DFT results

When Sn-doped Pbcn HfO2 (25 cat.% Sn) (stress-free, one quasi-random Hf24Sn8O64 cell) is calculated with DFT-r2SCAN (remark: not checked against measurements), the calculated band-gap energy (counting any defect levels) is 4.40 eV.

When the reaction Hf(MeCp)2Me(OMe) → C14H19HfO* + H* (by C-H scission; Hf(MeCp)2Me(OMe) = methoxo(methyl)bis(methylcyclopentadienyl)hafnium) at a full inhibitor layer of ethanol (bound by EtOH → C2H5O* + ½ H2; 5.7 per nm²), less one molecule per cell, on Ru (0001), bare (1.57 nm² cell, gas at 10 Pa) is calculated with transition-state theory on r²SCAN+rVV10 (remark: not checked against measurements; an unconfirmed saddle; the inhibitors move aside, over an unknown barrier; with estimated vibrations), the activation energy of the reaction from the adsorbed state, from the local Arrhenius slope at 250 °C is 0.53 eV, the log10 of the frequency factor for reaction of the adsorbed molecule in s⁻¹ at 250 °C is 10.5, the log10 of the rate constant from the adsorbed state in s⁻¹ at 250 °C is 5.4, the decadic logarithm of the reverse reaction rate constant, k in s⁻¹, at 250 °C is 8.7 and the log10 of the reactive uptake coefficient at 250 °C is -7.7.

We ran rev-vdW-DF2 with HSE06 band edges on a vanadium-on-Zr substitution in ferroelectric orthorhombic ZrO2 (with the pure elements as reservoirs) (remark: not checked against measurements) and found that its ΔHf (EF = E_VBM + Eg/2) is 4.24 eV and its defect charge state q (EF at midgap) is 0.00 e.

When a surface Rh atom (bonded to 9 Rh, and to Cl of the adsorbate; level with the adsorbate-free surface's top heavy atom; one of 6 alike) beside reacted InCl3 (split into ClIn (on Rh) and 2 × Cl (on Rh)) on bare (111)-oriented rhodium surface (coverage 1.01 per nm²) is calculated with RPBE ΔSCF on r²SCAN+rVV10 geometries (remark: its lab check passed, but had no case like this; other products may be lower), the Rh 3d5/2 XPS peak position on a Fermi-referenced binding-energy scale calibrated with one measured line is 306.90 eV and the Rh 3d5/2 core-level shift with respect to the substrate line is -0.32 eV.

We ran r²SCAN+rVV10 on the reaction HfCl4 → HfCl3* + Cl* at a full inhibitor layer of (dimethylamino)trimethylsilane (bound by SiMe3(NMe2) → SiC5H14N* + ½ H2; 2.0 per nm²) on Mo (110), bare (1.54 nm² cell) (remark: other bonds change too; the inhibitors move aside, over an unknown barrier) and found that its Bader charge of the reacting Hf atom at the transition state is 1.68 e and its Bader charge of the reacting Cl atom at the transition state is -0.69 e.

We ran DFT-r2SCAN on an O vacancy near the interface of nitrided SiO2 on Si(001) (5.0 Å into the amorphous SiO2 from interface 1, total charge 0, reaction: Si-Si + H2 → Si-H + H-Si) (remark: one path at one site in one model; not checked against measurements) and found that its forward energy barrier is 2.36 eV, its barrier height for the reverse reaction is 2.20 eV and its reaction energy (negative = exothermic) is 0.15 eV.

When *Mo(NH3)F6 → *Mo(NH2)(HF)F5 on β-Mo2N(001) (Mo/N termination) is calculated with RPBE//rev-vdW-DF2 (remark: the program warned about an electronic state; only an estimate, as no saddle converged), the activation energy from the adsorbed reactant is 1.66 eV.

When a Zn atom (neighbours O at 1.97, 2.00, 2.02 and 2.04 Å; nearest metal Ga at 3.03 Å) in amorphous In-Ga-Zn oxide (In:Ga:Zn = 2:2:1) (defect-free, quenched sample 5) is calculated with LAK ΔSCF on r²SCAN geometries (remark: not checked against measurements; a learned potential made the glass), the zinc 2p core-level binding energy minus its mean value in the film without defects is 0.12 eV.

When the gas-phase dissociative ionization e⁻ + AlMe(nPr) → AlMe + nPr⁺ (rearranged) + 2 e⁻ is calculated with PBE0-D3(BJ)//ωB97X-D3(BJ) (remark: not checked against measurements), the thermochemical threshold at 0 K is 8.93 eV.

When h-BN-like AlN with 25% Sc substitution on the cation sublattice, layers constrained to be planar (clamped to the wurtzite phase's (0001) plane at +2% biaxial strain, one quasi-random Al36Sc12N48 cell) is calculated with DFT-PBEsol (remark: not checked against measurements), the relative energy (wurtzite film = 0) is 118.8 meV per formula unit.

We ran scalar-relativistic CCSD(T) on an isolated system of one neutral oxygen atom and one neutral arsenic atom (lowest electronic state found, relative to the separate atoms) (remark: not checked against measurements) and found that its interaction energy at a separation of 0.45 Å is 733.5 eV, its interaction energy at a separation of 0.5 Å is 536.0 eV, its interaction energy at a separation of 0.6 Å is 304.8 eV, its interaction energy at a separation of 0.7 Å is 183.5 eV, its interaction energy at a separation of 0.8 Å is 110.5 eV and its interaction energy at a separation of 0.9 Å is 63.02 eV.

We ran r²SCAN on r²SCAN+rVV10 geometries on a Hf atom (bonded to 4 Br, and to 3 Cu of the surface) of intact adsorbed HfBr4 on bare (111)-oriented copper surface (coverage 1.14 per nm²) and found that its initial-state Bader charge of Hf (no core hole) is 1.95 e, its Q_Bader of Hf (final state, incl. core-hole charge) is 1.56 e and its Bader electron gain ΔN of the adsorbate in response to core ionization (overestimates the transferred charge) is 1.16.

We ran TASK on a Si dangling bond (backed by three Si) near the interface of HfO2/nitrided SiO2 on Si(001) (0.5 Å into the Si from interface 4, the lower (001) face of Si against SiO2) (remark: one site in one model; shallow levels aren't counted) and found that its energetically favored charge state with EF at the VBM of silicon is 0.00 e and its stable charge state at the Si CBM is -1 e.

We ran TASK on a Si vacancy near the interface of SiO2 on 4H-SiC(11-20) (5.3 Å into the 4H-SiC from interface 2, at a site bonded to 4 C) (remark: one site in one model; a metastable level in HSE06; the defect moves or rebonds away from this site; the same calculation in HSE06 missed its lab check) and found that its +1/-1 trap level above the valence band edge of 4H-SiC is 1.30 eV.

When isolated Ta atom on substrate-free single-layer h-BN with a 21.8° misorientation tilt boundary of pentagons and heptagons having homonuclear N-N bonds is calculated with HSE06+rVV10 on r²SCAN+rVV10 geometries (remark: not checked against measurements), the energy barrier for passing through the monolayer from its lowest-energy site is 4.61 eV.

When the reaction COH* → OH* + C* on Si-terminated TaSi2(10-12) is calculated with optB88-vdW//rev-vdW-DF2 (remark: not checked against measurements; the surface itself rearranges), the reaction energy relative to isolated adsorbed species, without coadsorbate interactions is -1.06 eV.

We ran LDA on r²SCAN+rVV10 geometries on a zinc vacancy located in the (21-30) 180° domain wall of wurtzite-structure ZnO (an IDB* with a kink every 2½ cells, whose step moves those kinks, charge -2, one defect per 89 Å² of wall) (remark: not checked against measurements) and found that its energy barrier for moving the defect-free domain wall over the same wall area is 0.524 eV.

When a substitutional Al dopant (AlC) in cubic diamond (C) (charge +1, 2 unpaired electrons) is calculated with DFT-r2SCAN (remark: rough, as its spin state depends on the k-points; sensitive to a small gap between the defect's levels), the Al–C stretching force constant for the nearest C atom is 29.4 eV/Å² and the bond-stretching force constant between aluminum and each of its 2nd to 4th closest carbon atoms is 18.1 eV/Å².

We ran r²SCAN+rVV10 on the reaction O-H* + Si2H6 → O-SiH2(SiH3)* + H2 (first ligand exchange) on amorphous SiO2 with a surface OH density of 4.1 nm⁻² (1.45 nm² cell) (remark: one patch of a glass that a learned potential made) and found that its H-H distance at the transition state (a bond that the reaction forms) is 1.04 Å, its saddle-point distance R(Si···O) of the bond formed in the reaction is 1.82 Å, its saddle-point distance R(H···O) of the bond formed in the reaction is 1.41 Å, its O-H distance at the transition state (a bond that the reaction breaks, shorter of two) is 1.07 Å, its O-H distance at the transition state (a bond that the reaction breaks, longer of two) is 1.17 Å and its TS bond length of the scissile Si-H bond is 1.73 Å.

We ran DFT-r2SCAN on a Ga atom (bonded to 4 O; 3.93 Å from the defect) at an O vacancy holding one H (charge -1; as H on metal; the missing O was bonded to 3 In and 1 Zn; nearest metals In at 2.2 Å, In at 2.2 Å, Zn at 2.3 Å, In at 2.3 Å and Ga at 3.2 Å) in amorphous phase of In-Ga-Zn-O with 4:2:3 cation stoichiometry (remark: not checked against measurements; a learned potential made the glass; it may ionize in a larger cell; metals trap two of the electrons, and in HSE06 such forms are almost never as stable as charge +1; without the cell's charged background, about 0.2 eV higher per unit of positive charge; with the core hole its sign may differ) and found that its Ga 1s XPS binding energy shift (initial-state approximation) referenced to the mean of all Ga sites in the defect-free film is 0.28 eV and its Ga 1s binding energy shift without final-state effects, relative to the same atom in the absence of the defect is 0.02 eV.

When *CH3N → *CH2N + *H over Ni(111) is calculated with rev-vdW-DF2 (remark: not checked against measurements), the reaction energy relative to isolated adsorbed species, without coadsorbate interactions is 0.12 eV.

We ran DFT-r2SCAN on an In atom (bonded to 6 O; 3.22 Å from the defect) at an O vacancy holding one H (charge -1; as H on metal; the missing O was bonded to 1 In, 1 Ga and 1 Zn; nearest metals Zn at 1.5 Å, Ga at 2.0 Å, In at 2.8 Å, In at 3.2 Å and Ga at 3.3 Å) in amorphous InGaZnO4 (cooled at 270 K/ps) (remark: such values missed their lab check, which had only other elements; a learned potential made the glass; it may ionize in a larger cell; metals trap two of the electrons, and in HSE06 such forms are almost never as stable as charge +1) and found that its quadrupole coupling constant C_Q of ¹¹⁵In is 168 MHz and its η (EFG) is 0.08.

When a Ni-on-Hf substitution (NiHf) in baddeleyite-type HfO2 (charge -2, spin 1, about C1 symmetry, nucleus: Ni with 4 O at 1.97 to 2.20 Å, part of the defect and with the most spin) is calculated with DFT-HSE06 (remark: transition-metal guests' couplings missed their lab check; the orbital term is left out, and may be large), the ⁶¹Ni anisotropic hyperfine coupling (A∥ − A_iso)/2 is 4.07 MHz.

We ran LAK on r²SCAN geometries on the 36 In atoms in amorphous In-Ga-O with In:Ga = 1:1 (defect-free, quenched sample 4) (remark: such values missed their lab check, which had only other elements; a learned potential made the glass) and found that its mean absolute ¹¹⁵In quadrupolar coupling constant C_Q over all sites is 214 MHz, its average absolute ¹¹⁵In NQCC (C_Q) across the 16 sites bonded to 5 O atoms is 223 MHz, its average absolute ¹¹⁵In NQCC (C_Q) across the 15 sites bonded to 6 O atoms is 203 MHz and its average absolute ¹¹⁵In NQCC (C_Q) across the 3 sites bonded to 7 O atoms is 159 MHz.